Computed values

Crystal	Space group	Case	Method	Remark	Isotropic hyperfine interaction with the ²⁹Si nucleus [MHz]	Anisotropic part b of the silicon-29 hyperfine interaction (where A∥ = a + 2b) [MHz]
4H-SiC	-	V_C-P_C, 4H polytype, charge 0, spin 1/2, on the hexagonal site of C and the quasi-cubic site of C, about Cs symmetry, nucleus: Si with 4 C at 1.88 to 1.89 Å, 3.11 Å from the atom with the most spin, mean of 2 alike	DD-PBE0 on HSE06 geometries	this charge is never the stable one; the isotropic part lacks core polarization	-10.0	-0.76
alpha-quartz SiO₂	P3₂21	Hᵢ-V_Si, charge -2, spin 1/2, about C1 symmetry, nucleus: Si with 4 O at 1.60 to 1.68 Å, 3.86 Å from the atom with the most spin	HSE	the isotropic part lacks core polarization	-2.11	-0.58
c-Si	-	Moᵢ, charge +1, spin 1/2, about C3v symmetry, nucleus: Si with 4 Si at 2.34 to 2.39 Å and 1 Mo at 2.49 Å, 2.49 Å from the atom with the most spin	r2SCAN on HSE06 geometries	sensitive to the k-mesh; rough, as it's sensitive to the k-mesh; the isotropic part lacks core polarization	35.0	-1.51
β-Si3N4	P63/m	vacancy of Si, charge 0, spin 1, about Cs symmetry, nucleus: Si with 4 N at 1.70 to 1.74 Å, 1.7 Å from the atom with the most spin, mean of 2 alike	r2SCAN on HSE06 geometries	the isotropic part lacks core polarization	16.1	-0.39